interstitial H near the monoclinic HfO2(001)/amorphous SiO2 interface, z = 1.6 Å into a-SiO2 (z = 0 at interface 1), nearest bonded atoms 1 O at q = +1 and 1 Si at q = -1 | TASK (remark: one site in one model; includes a wider rearrangement of the stack; the same calculation in HSE06 missed its lab check) | trap energy above the monoclinic HfO2 valence band, +1/-1 transition 4.00 eV